DFT results

- single interstitial Na atom in a-In₂O₃, charge +1, Fermi level at the gap centre, ⟨lowest-energy site⟩ averaged over the simulation cells: DD-PBE0 on r2SCAN geometries (remark: not checked against measurements; a learned potential made the glass) E_sol (ref. free Na atom) -3.54 eV
- gaseous SiCl2⁻, doublet, anion of: silicon dichloride: ωB97X-D3(BJ) distance from central Si to ligand Cl 2.208 Å, angle Cl-Si-Cl 98 degrees